Calculated properties

amorphous In-Ga-Zn oxide (In:Ga:Zn = 3:1:1), O atom (bonded to 1 In and 2 Zn at 1.91 to 2.09 Å), defect-free, quenched sample 8
functional: LAK on r2SCAN geometries
remark: such values missed their lab check; a learned potential made the glass
quadrupole coupling C_Q of ¹⁷O: 4.48 MHz

oxygen vacancy (V_O) close to the interface of ZnO(11-20) with amorphous Al2O3, 0.6 Å into the ZnO from interface 2, at a site bonded to 1 Al + 3 Zn, Fermi level at the VBM of ZnO, against O2 molecules
functional: HSE
remark: one site in one model; not checked against measurements
formation energy (charge +2): -0.75 eV
formation energy (charge +1): 1.98 eV
formation energy (charge 0): 4.27 eV

GaN, Ga-site Mo, charge +2, spin 1/2, about Cs symmetry, nucleus: Ga with 4 N at 1.91 to 2.02 Å, 3.25 Å from the atom with the most spin, mean of 2 alike
functional: PBEsol on HSE06 geometries
quadrupole coupling eQVzz/h of ⁶⁹Ga: 26.2 MHz
net spin on the atom (in its Voronoi cell): 0.011 electrons

galena (PbS) [Fm-3m], H on S's site
functional: HSE06 + a hydrogenic model with r2SCAN's band mass
remark: spin-orbit coupling matters here, and is left out; this method missed its lab check
transition level above valence band (+1/0): 0.80 eV
transition level below conduction band (+1/0): 0.00 eV

h-BN, pair made of B-site C and N-site C, at the measured lattice, charge 0, atom: B with 2 N at 1.44 to 1.45 Å and 1 C at 1.50 Å, 1.5 Å from the defect
functional: PBEsol ΔSCF on r2SCAN geometries
remark: such values missed their lab check, which had only other elements
core-level B 1s binding-energy shift (relative to the perfect crystal): -1.12 eV

the gas-phase protolysis TiCpCl3 + N2H4 → Ti(NH2NH)Cl3 + CpH
functional: CCSD(T)//ωB97X-D3(BJ)
remark: the same calculation in ωB97M-V missed its lab check on transition metals' reaction enthalpies
reaction enthalpy at 298 K: 36.4 kJ/mol

gas-phase protolysis Ru(Me-amd)2(CO)2 + H2O2 → Ru(Me-amd)(OOH)(CO)2 + HMe-amd, HMe-amd: N,N'-dimethylacetamidine, Me-amd: N,N'-dimethylacetamidinate
functional: transition-state theory with Eckart tunneling on ωB97M-V//ωB97X-D3(BJ)
remark: this method missed its lab check on rates
log10 of the rate constant in cm³ molecule⁻¹ s⁻¹ (100 °C, high-pressure limit): -19.2
log10 of the rate constant in cm³ molecule⁻¹ s⁻¹ (200 °C, high-pressure limit): -18.3
log10 of the rate constant in cm³ molecule⁻¹ s⁻¹ (300 °C, high-pressure limit): -17.7
log10 of the rate constant in cm³ molecule⁻¹ s⁻¹ (400 °C, high-pressure limit): -17.2

hydroxylated α-cristobalite SiO2(101) with 4.9 single silanols per nm², reaction O-H* + Fe(iPr-amd)2 → O-Fe(iPr-amd)* + HiPr-amd (first ligand exchange; iPr-amd = N,N'-diisopropylacetamidinato), surface supercell of 1.63 nm²
functional: transition-state theory on r2SCAN+rVV10
remark: this method missed its lab check on barriers; the products lie above the transition state
log10 of the rate constant of crossing the barrier in s⁻¹ (from the adsorbed state, 100 °C): 10.0
log10 of the rate constant of crossing the barrier in s⁻¹ (from the adsorbed state, 200 °C): 10.6
log10 of the rate constant of crossing the barrier in s⁻¹ (from the adsorbed state, 300 °C): 10.9
log10 of the rate constant of crossing the barrier in s⁻¹ (from the adsorbed state, 400 °C): 11.1

Ir(111) surface with a 1/4 ML (2×2) oxygen overlayer in fcc hollow sites, S atom (bonded to 4 F, and to Ir of the surface) of intact adsorbed SF4, surface concentration Γ = 0.98 nm⁻²
functional: PBEsol ΔSCF on r2SCAN+rVV10 geometries
remark: its lab check passed, but had no case like this; at best metastable, as a reacted form is lower
core-level S 2p3/2 binding energy (from the Fermi level, calibrated to one measured line): 168.08 eV

amorphous Ga-Zn oxide (Ga:Zn = 1:1), Ga atom (with a share of the trapped electrons; neighbours O at 1.81, 1.86 and 1.88 Å; nearest metal Zn at 2.60 Å; 1.24 Å from the defect) at an O vacancy (charge 0; the missing O was bonded to 2 Ga and 1 Zn; nearest metals Ga at 1.2 Å, Ga at 1.6 Å, Zn at 2.1 Å, Zn at 2.8 Å and Ga at 3.2 Å)
functional: r²SCAN
remark: a learned potential made the glass
gain of s electrons in the atom's sphere (relative to the same atom without the defect): 0.05

one substitutional palladium atom on the titanium sublattice 0.6 Å beneath the Si/Ti-terminated (131) facet of TiSi2 in the C54 structure, cell edges a₀ < b₀ < c₀
functional: rev-vdW-DF2
remark: this method missed its lab check on pure metals
substitution energy (Pd taken from solid Pd, Ti returned to solid Ti): 0.45 eV
segregation energy (from the like site 4.6 Å deep, negative if this site is favored): -0.75 eV

reaction SiH2Cl2* → SiH2Cl* + Cl* on Ni-terminated δ-Ni2Si(100) (axes b < a < c) precovered with 2.9 CH2CHCH2 per nm², A = 1.05 nm²
functional: rev-vdW-DF2
remark: the layer rearranges into a higher form than its reference, and a lower one may exist
Cl-Si distance in the transition state (breaking bond): 3.08 Å
magnitude of the transition state's imaginary frequency (rigid slab): 116 cm-1
net Bader charge on the adsorbate in the transition state: -0.35 e
zero-point correction to the forward barrier: -0.03 eV